crystal	space group	system	method	remark	result
Au5GaP	P4/mmm	-	DFT-PBEsol	-	bulk modulus B0 135 GPa
tetragonal Fe2PtNi3	P4/mmm	-	DFT-PBEsol	-	unit cell dimension a 2.564 Å; cell parameter along the c axis 10.58 Å; density 11.53 g cm⁻³; average nearest-neighbor distance 2.492 Å; shortest center-to-vertex distance in the Pt coordination polyhedron 2.564 Å; first-shell Pt bond distance (max.) 2.632 Å
orthorhombic Au3Al5	Pmmm	-	DFT-r2SCAN	-	density 9.298 g cm⁻³; average nearest-neighbor distance 2.757 Å; unit cell dimension a 3.902 Å; lattice parameter b 4.051 Å; cell parameter along the c axis 8.200 Å; avg. NN distance at the Au site (12 neighbors) 2.856 Å
scheelite-type calcium molybdate	-	(100) in-plane biaxial strain of +0.8%	BEEF-vdW	-	electron effective mass 2.56 m_0
tetragonal Co5Al	P4/mmm	-	EAM (force field)	doubtful: it relaxed to a cell whose proportions differ from the given one's by over 8%	bulk modulus B0 126 GPa
orthorhombic CdSnSb2	Pmm2	-	PET-OMat-S (machine-learned potential)	-	atomic volume 36 Å3/atom
triclinic C22H25Br2NO2S2Ge	P-1	-	rVV10	without LO-TO splitting	highest-frequency Γ mode without LO–TO splitting 3130 cm⁻¹
monoclinic Sc2AlN3	Cm	-	MACE-MPA-0 (machine-learned potential)	-	atomic volume 12 Å3/atom
RhPt5	P4/mmm	-	DFT-r2SCAN	-	heat of formation 0.0 eV per atom
1T-manganese ditelluride	-	-	r2SCAN-L	-	calculated electronic band gap 0.0 eV
rhombohedral W2CoAl3	R-3m	(0001) in-plane biaxial strain of +1.5%	PET-OMAD-S (machine-learned potential)	-	ΔE vs. the undeformed cell 7.332 meV per atom; half-trace of the in-plane stress tensor (compression negative) 5.862 GPa
rhombohedral SrP2PtO6	R-3m	-	DFT-PBEsol	-	calculated smallest valence-to-conduction band gap at the same k-point 1.491 eV
Pt2Ga5	R-3m	-	DFT-r2SCAN	-	bulk modulus B0 101 GPa
cubic TiMo3	Fm-3m	(111) in-plane biaxial strain of +2%	DFT-r2SCAN	-	unit cell dimension a 6.336 Å; density 8.777 g cm⁻³; average nearest-neighbor distance 2.666 Å; shortest center-to-vertex distance in the Ti coordination polyhedron 2.668 Å; first-shell Ti bond distance (max.) 2.768 Å; εzz (z normal to the (111) plane) -2.192 %
trigonal thallium nitrite	P3121	(0001) in-plane biaxial strain of -1.2%	DFT-PBEsol	-	atomic volume 16 Å3/atom
orthorhombic HfTi2C4	Immm	-	BLYP	-	density of states N(E) averaged over approximately EF ± 0.2 eV 0.293 states/eV per atom